First-principles data

1. MgCa3Se4 [Imm2, orthorhombic]: PBEsol energy of formation -1.70 eV/atom
2. In4BAs2PSb2 [Cm], -1.6% biaxial strain in the (001) plane: LDA energy relative to the unstrained cell 4.608 meV/atom, mean in-plane stress, positive in tension -1.815 GPa
3. ZnPbSSe [P63mc, hexagonal]: PBEsol computed band gap 1.08 eV
4. ordered Mg0.6Hg0.4O [I4/mmm, tetragonal]: LDA (remark: doubtful: it includes the strain energy of another functional's geometry) energy of formation -2.15 eV/atom
5. CuSr2O2Cl [R-3m, rhombohedral]: r2SCAN mean electron mass 0.67 m_e
6. ordered MgS0.6Se0.4 [Cm, monoclinic], +2.4% biaxial strain parallel to (001), zero out-of-plane strain: PBEsol lowest optical phonon at the zone centre (negative if imaginary) 68.67 cm⁻¹, mean electronic relative permittivity 4.412, long-wavelength refractive index (mean over directions) 2.100
7. Cs2SrZn2S4 [C2/m]: PBEsol bulk modulus 28 GPa
8. InAlSi2O7 [C2, monoclinic]: PBEsol mean electron mass 0.43 m_e